Simulation summary

According to RPBE//rev-vdW-DF2, Al(CH3)3 on N(CH3)2-precovered Mo(110) (4.5 N(CH3)2/nm²) (1.12 nm² surface supercell) (remark: the same calculation in rev-vdW-DF2 missed its lab check on clean surfaces; an adsorbed state may be short-lived; it binds differently on the clean surface) has a change in adsorption energy relative to the clean surface (positive = weaker binding) of 0.81 eV. At the RPBE//rev-vdW-DF2 level, RuCl2(CO)3 adsorbed on Ru(0001) precovered with 12.6 Si per nm² (1.59 nm² cell) (remark: the same calculation in rev-vdW-DF2 missed its lab check on clean surfaces; the surface itself rearranges; an adsorbed state may be short-lived; it may split as it lands; the layer has a lower arrangement that the search missed; the search may have missed a lower arrangement of the layer; the clean surface's cell may differ in width) shows a change in adsorption energy relative to the clean surface (positive = weaker binding) of 1.15 eV. According to optB88-vdW//rev-vdW-DF2, HCO/Ir(111) with 1.9 acac nm⁻² preadsorbed (1.61 nm² cell, acac: acetylacetonate) (remark: the same calculation in rev-vdW-DF2 missed its lab check on clean surfaces; the clean surface's cell may differ in width) has a change in adsorption energy relative to the clean surface (positive = weaker binding) of -0.04 eV. At the rev-vdW-DF2 level, CH3CH2I on MeCp-covered Rh(111) (MeCp coverage 1.9 nm⁻²) (1.57 nm² surface supercell) (remark: this method missed its lab check on clean surfaces; the clean surface's cell may differ in width) shows a change in adsorption energy relative to the clean surface (positive = weaker binding) of 0.19 eV.